Calculated properties

Compound  Symmetry  Case  Method  Remark  Result
otherwise clean Al0.5Ga0.5N(10-10)  -  reaction CH3* + H* → CH4(g) (recombinative desorption) at two bonded surface atoms (Ga-CH3 and N-H), 1.27 nm² cell  transition-state theory on rev-vdW-DF2//r2SCAN+rVV10  r2SCAN+rVV10 missed its lab check on barriers; one random arrangement of the alloy  log10(k/s⁻¹) at 700 °C 1.8; log10(k/s⁻¹) at 900 °C 3.7; log10(k/s⁻¹) at 1100 °C 5.1
non-crystalline In-Zn oxide of metal composition In:Zn = 1:3  -  O atom (bonded to 4 Zn; 4.00 Å from the defect) at an O vacancy (charge +2; the missing O was bonded to 4 Zn; nearest metals Zn at 1.5 Å, Zn at 1.9 Å, Zn at 2.8 Å, Zn at 2.9 Å and Zn at 3.0 Å)  HSE06 on r2SCAN geometries  such values missed their lab check; a learned potential made the glass; includes a lasting rearrangement of the glass  ¹⁷O quadrupolar coupling constant C_Q -3.04 MHz
the aqueous conversion of [Ga(C6H6NO6)(H2O)2] (octahedral, singlet, ligand bound by 1 amine N and 3 carboxyl O) to [Ga(C6H6NO6)(H2O)] (trigonal bipyramidal, singlet, ligand bound by 1 amine N and 3 carboxyl O)  -  balanced by liquid water; ligand, in any protonation state: nitrilotriacetate  PBE0-D3(BJ)/SMD//B3LYP-D4 with no outer waters  not checked against measurements  standard free energy change ΔG° at 25 °C 6.9 kJ/mol
amorphous phase of In-Ga-Zn-O with 3:2:1 cation stoichiometry  -  In atom (with a share of the trapped electrons; neighbours O at 2.13, 2.20, 2.23, 2.23 and 2.42 Å; nearest metal Ga at 3.07 Å; 1.98 Å from the defect) at an O vacancy (charge 0; the missing O was bonded to 3 In and 1 Ga; nearest metals Ga at 1.6 Å, In at 2.0 Å, In at 2.6 Å, In at 2.6 Å and In at 3.6 Å)  HSE06 ΔSCF on r2SCAN geometries  not checked against measurements; a learned potential made the glass  core-electron binding energy shift ΔCEBE of In 3d from the In mean in the defect-free film -0.24 eV
SiHCl₃* dissociation to SiCl₃* + H* on the Ru/Si termination of CsCl-type RuSi(110), Si-precovered at 14.4 nm⁻²  -  supercell area of 0.97 nm²  rev-vdW-DF2  this method missed its lab check on clean surfaces' barriers  Ea from the adsorbed reactant 0.77 eV; ETS relative to the gas-phase reactant 0.36 eV
fluorinated (101̄0) facet of wurtzite-phase ZnO carrying 11.9 F per square nanometre  -  ligand transfer F* + AlF(CH3)2 → CH3* + AlF2(CH3), which hands CH3 to a top Zn atom (originally bonded to 4 F and 1 O), 1.34 nm² supercell  transition-state theory on rev-vdW-DF2//r2SCAN+rVV10  r2SCAN+rVV10 missed its lab check on barriers; a higher saddle may lie on the way; the products lie above the transition state; the surface is metastable, as it has a lower form  log10 of the unimolecular rate constant in s⁻¹ at 150 °C, adsorbed state to transition state 5.4; log10 of the unimolecular rate constant in s⁻¹ at 250 °C, adsorbed state to transition state 6.7; log10 of the unimolecular rate constant in s⁻¹ at 350 °C, adsorbed state to transition state 7.6
reaction Hf(N(CH3)2)3(NH)* → Hf(HN(CH3)2)(N(CH3)2)2N* on Hf/N-terminated HfN(100)  -  -  harmonic transition-state theory on r2SCAN+rVV10//rev-vdW-DF2  the same calculation in rev-vdW-DF2 missed its lab check on barriers  log₁₀ of the forward rate constant kf (s⁻¹) at 200 °C -6.4; log₁₀ of the forward rate constant kf (s⁻¹) at 300 °C -3.3; log₁₀ of the forward rate constant kf (s⁻¹) at 400 °C -1.1; log10(k_rev/s⁻¹) at 300 °C 5.6
Br-doped wurtzite CdS (P6₃mc) with 6.25% of the S sites replaced by Br (1.2×10²¹ cm⁻³)  -  periodic dopant array, charge state q = 0, cell fixed to the undoped r2SCAN+rVV10 lattice, no SOC  LAK on r2SCAN geometries  the same calculation in HSE06 missed its lab check  ΔEBM (pristine host, rigid-band model, equal electron density) 1.521 eV; m*_opt (undoped host, rigid bands, same electron concentration) 0.508 m_0; rigid-band unscreened plasma energy of the pristine host at equal electron density 1.84 eV
bare GaN(10-10)  -  ordered monolayer of the phosphonic acid C11H25O4P (R-PO(OH)2 → RPO3H* + H*, R = 11-hydroxyundecyl, H* on a surface anion), 2.43 molecules per nm², 2 per cell  rev-vdW-DF2  not checked against measurements; protons moved, so the layer isn't quite the equation's product  average reaction energy per adsorbate (uncoated surface and gas as reference, negative = favourable) -5.87 eV; reaction energy per unit area relative to the uncoated surface and gas-phase molecules (negative = favorable) -14.3 eV/nm²
diamond-cubic Ge  Fd-3m  Bi on Ge's site next to S on Ge's site, at the measured lattice, charge 0, spin 1/2, about Cs symmetry, nucleus: Ge with 4 Ge at 2.44 to 2.45 Å, 2.44 Å from the atom with the most spin, mean of 2 alike  HSE06  this charge is never the stable one; sensitive to the k-mesh; the isotropic part lacks core polarization  ⁷³Ge A-tensor principal component with the smallest absolute value -18.0 MHz; intermediate-magnitude principal value of the ⁷³Ge hyperfine tensor -19.0 MHz; ⁷³Ge A-tensor eigenvalue of largest magnitude -26.1 MHz
(CH₃)₃CNH₂ on F-precovered Rh(111) (9.9 F/nm²)  -  supercell area of 1.01 nm²  rev-vdW-DF2  this method missed its lab check on clean surfaces  adsorption energy E_ads (negative = bound) -2.39 eV; adsorption energy relative to that on the clean surface (positive = destabilized) -0.95 eV
structurally distorted (100)-oriented cubic TaN with a bare surface  -  Cl atom (bonded to Zr, and to Ta of the surface; one of 4 alike) of intact adsorbed ZrCl4, θ = 0.65 nm⁻²  r2SCAN ΔSCF on r2SCAN+rVV10 geometries  not checked against measurements; the thin slab distorts; the surface is metastable, as it has a lower form; the slab is probably too thin, so it may be 0.4 eV off  BE(Cl 2p3/2) + Φ(adsorbate-free surface) − BE(Cl 2p3/2, Cl bonded to Zr in ZrCl₄ gas) -3.05 eV; Cl 2p3/2 BE shift, initial-state part (adsorbate-free surface WF added, reference: Cl bonded to Zr in gas-phase ZrCl₄) -0.88 eV; Cl 2p3/2 BE shift due to final-state effects, referenced to Cl bound to Zr in ZrCl₄ vapor (WF of the adsorbate-free surface added to the BE) -2.17 eV